Calculations on YNi4As2 (P42/mnm) with PBEsol+DMFT yield a maximum PM-phase persistent d-shell moment of 0.104 μB and a largest unscreened (instantaneous) d-shell local moment of 1.002 μB. Calculations on the (110) surface of MgNi2Al (Fm-3m) (4.1 Å film) with PBEsol+DMFT yield a maximum PM-phase persistent d-shell moment of 0.050 μB, a largest unscreened (instantaneous) d-shell local moment of 0.918 μB and an effective mass enhancement of 1.242. With PBEsol+DMFT, we obtain for a Li dopant on a Ni site in Cu3Au-type PtNi3 (1 of 24 replaced) a maximum PM-phase persistent d-shell moment of 0.469 μB and a largest unscreened (instantaneous) d-shell local moment of 1.060 μB. With PBEsol+DMFT, we obtain for Cr2TeO6 (P42/mnm) a maximum PM-phase persistent d-shell moment of 2.929 μB and a largest unscreened (instantaneous) d-shell local moment of 3.071 μB. Calculations on a Pb dopant on a Nb site (site 2 of 2) in Ta2Nb3VN6 (P-6m2) (1 of 12 replaced) with PBEsol+DMFT yield a maximum PM-phase persistent d-shell moment of 0.272 μB and a largest unscreened (instantaneous) d-shell local moment of 1.762 μB. With PBEsol+DMFT, we obtain for MnGe2Cl6 (C2/m) a maximum PM-phase persistent d-shell moment of 4.861 μB and a largest unscreened (instantaneous) d-shell local moment of 4.875 μB. With PBEsol+DMFT, we obtain for RhAl3 (P63/mmc) a maximum PM-phase persistent d-shell moment of 0.000 μB, a largest unscreened (instantaneous) d-shell local moment of 1.109 μB and an effective mass enhancement of 1.016. With PBEsol+DMFT, we obtain for NiIn2SnO6 (R3) a maximum PM-phase persistent d-shell moment of 1.877 μB and a largest unscreened (instantaneous) d-shell local moment of 1.912 μB.